GAM run on Bi1 La6 Sb3 Te2 (space group P-1), K_La (next to 1 Bi, 3 Sb and 2 Te), 1 out of 18 (remark: doubtful: it includes the strain energy of another functional's geometry) finished: substitution energy E_sub = 1.0 eV
r²SCAN run on titanium disilicide (space group P3212), Cd_Ti, 1 out of 9 finished: substitution energy E_sub = 3.8 eV
HSE run on Ca1 La1 Mg2 (space group Fm-3m), Sc_Ca, 1 out of 8 finished: substitution energy E_sub = 0.3 eV
HSE run on PuRu2Si2 (space group I4/mmm), In substituting for Si, 1 in 10 (remark: doubtful: it includes the strain energy of another functional's geometry) finished: substitution energy E_sub = 2.8 eV
SG4 run on Pt1 S3 Se1 Ti1 (space group P3m1), Sb_S (site 3 of 3), 1 out of 12 (remark: doubtful: it includes the strain energy of another functional's geometry) finished: substitution energy E_sub = 1.6 eV
GGA-PBEsol run on Cr2 Ga1 S8 Ti2 (space group Imm2), P_S (next to 2 Cr, 1 Ga and 1 Ti), 1 out of 16 finished: substitution energy E_sub = 1.3 eV
GGA-PBEsol run on In2 La1 Mg1 Zn1 (space group I-4m2), Si_In, 1 out of 10 finished: substitution energy E_sub = -0.2 eV
WC run on Mo3S4 (space group R-3), V substituting for Mo, 1 in 12 (remark: doubtful: it includes the strain energy of another functional's geometry) finished: substitution energy E_sub = -0.5 eV